Simulation summary

Formula	Symmetry	Functional	Result
Y4NSe2S	P2/m	DFT-r2SCAN	bare conduction-electron plasma energy Ep 3.21 eV; smallest eigenvalue of the unscreened plasma frequency tensor 2.31 eV; lowest plasmon frequency 16.93 eV; plasmonic quality factor −ε1/ε2 at 633 nm 0.31; solar absorptance αs (opaque) 53 %; visible light transmittance of a 10 nm film 59 %
Y3Pt2Ag	Cmmm	DFT-r2SCAN	electronic density of states N(EF) with SO coupling 0.59 per eV per atom
cubic rubidium sulphide	-	r²SCAN+rVV10	B/G 2.49; longitudinal speed of sound 3.12 km/s; shear wave velocity 1.60 km/s; average sound speed v_avg 1.79 km/s; Debye characteristic temperature 158 K; amorphous limit of the lattice thermal conductivity 0.31 W m-1 K-1
ordered ScSe0.8S0.2	I4/m	DFT-r2SCAN	visible light transmittance of a 10 nm film 70 %; bandwidth of hyperbolic dispersion 0.00 eV; average interband contribution to Im(ε) in the 800–2500 nm range 30
Na2LiZnBr5 (sodium lithium zinc bromide)	Cmc21	r²SCAN+rVV10 shifted to the HSE06 gap	a-axis refractive index at 589 nm 1.83; index of refraction along b at a wavelength of 589 nm 1.83; RI at 589 nm (along c) 1.85
Na3CoIn3O8 (sodium cobalt indium oxide)	R-3m	r²SCAN+U	ab-plane hole mass 1.7 mₑ
NaLiPd2F6 (sodium lithium palladium fluoride)	R3	DFT-r2SCAN	abs(CQ) for Li 0.048 MHz; highest-frequency Li NQR line 0.024 MHz
LaNbSn intermetallic	P4/nmm	DFT-r2SCAN	electronic density of states N(EF) with SO coupling 0.43 per eV per atom